Simulation summary

Q: What does vdW-DF-C09 give for MnHg2Ga2 (Fmmm) (remark: not the ground state)?
A: The net magnetization is 0.2 Bohr magnetons per atom.

Q: What does WC give for CrVO4-type PVO4 (remark: not the ground state)?
A: The net magnetization is 0.3 Bohr magnetons per atom.